DFT results

Q: What does HSE06 give for a Ge vacancy near the SiO2/Si0.5Ge0.5(001) interface (Si0.5Ge0.5 strained to Si) (2.0 Å into the Si0.5Ge0.5 from interface 2, at a site bonded to 1 Ge + 3 Si) (remark: one site in one model; one charge is only metastable; the defect moves or rebonds away from this site; includes a wider rearrangement of the stack; not converged with the cell's size; this method missed its lab check)?
A: The +2/0 CTL relative to the Si0.5Ge0.5 VBM is -0.80 eV, the Ec − E(+2/0), Si0.5Ge0.5 is 1.54 eV, the ε(+2/0) − E_VBM, a-SiO2 is 3.88 eV, the trap level (+2/0) below EC of a-SiO2 is 3.59 eV, the +1/0 CTL relative to the Si0.5Ge0.5 VBM is -1.00 eV and the Ec − E(+1/0), Si0.5Ge0.5 is 1.74 eV.